Calculated properties

| formula | case | functional | remark | IR intensity per cell summed over both in-plane directions [km/mol] |
|---|---|---|---|---|
| (101)-oriented alpha-cristobalite SiO2 with 4.9 Q3 Si-OH surface sites per nm² | band of the O-H stretch of OH bonded to Si (one mode per cell) at the reacting site after the step O-H* + SiH3(NiPr2) → O-SiH3* + HNiPr2, simulation cell of 1.6 nm² | DFT-PBEsol | not checked against measurements; the product may have lower forms; rough, from few k-points | 490 |